First-principles data

We ran r²SCAN+rVV10 on InCu$_3$I$_6$ (P$\bar{3}$1m) and found that its volume is 31.9 Å³ per atom.

When AcNaS$_2$ (I4$_1$/amd) is calculated with r²SCAN+rVV10, the shear modulus is 25.3 GPa and the Young's modulus is 64 GPa.